{"compound": "a-SiO₂ (1.4 free OH nm⁻²)", "system": "etch step (*O)Si(OH)3 + H2O(g) → *OH + Si(OH)4(g) (H2O breaking the last Si-O back bond; once the site has reacted with 2 H2O), at the Si that starts bonded to O at 1.61, O at 1.63, O at 1.63 and O at 1.63 Å, whose 1.63 Å bond breaks, 1.45 nm² cell", "method": "HSE06-D3(BJ)//r2SCAN+rVV10 with a ωB97M-V cluster correction", "remark": "r2SCAN+rVV10 missed its lab check on barriers; one patch of a glass that a learned potential made; one site of one small amorphous model; the reference surface relaxed to a lower form; the surface is metastable, as it has a lower form", "E_act (adsorbed reactants → TS) [eV]": 1.64, "barrier height relative to the separated reactants [eV]": 0.98, "reverse barrier height measured from the adsorbed product state [eV]": 1.16, "overall activation energy (maximum energy rise from any state to any later state, desorption included) [eV]": 1.64}
{"compound": "otherwise uncovered (112̄0) surface of GaN", "system": "reaction N2H4(g) + C2H5* → N2H3* + C2H6(g) (exchange with a surface group; the molecule's H atom bonds to the surface group's C atom, and the rest of the molecule stays on the surface) at a surface Ga atom, a neighbouring N bears H, 1.14 nm² cell", "method": "RPBE//r2SCAN+rVV10", "remark": "not checked against measurements", "barrier height referenced to the adsorbed state [eV]": 1.72, "transition state energy with respect to the isolated reactants [eV]": 0.68, "activation energy of the reverse reaction starting from the adsorbed products [eV]": 0.72}
{"compound": "clean InAs(111)B-2×2", "system": "reaction AsH2C(CH3)3(g) → AsHC(CH3)3* + H* (dissociative adsorption) at two atoms of one trimer (bare As and bare As), 1.92 nm² cell", "method": "r2SCAN+rVV10", "remark": "this method missed its lab check on barriers", "barrier height referenced to the adsorbed state [eV]": 1.87, "transition state energy with respect to the isolated reactants [eV]": 1.43, "reverse reaction barrier [eV]": 1.81, "energetic span of the reaction path (largest rise from any state to a later one) [eV]": 1.87}
{"compound": "bare monoclinic ZrO2(-111)", "system": "etch step NF3(g) → 2 F (each on 1 Zr) + F (on 2 Zr) + N (on 1 O), which forms NO, with the surface's Zr-O and Zr-O parted, where the NO is held as a cation (NF3 breaking its N-F bond), 1.33 nm² cell", "method": "RPBE//r2SCAN+rVV10", "remark": "not checked against measurements", "E(TS) − E(adsorbed state) [eV]": 0.29, "TS energy relative to separated reactants [eV]": 0.51, "E_a,rev [eV]": 5.01, "effective barrier, defined as the largest rise from any state to a later state [eV]": 0.51}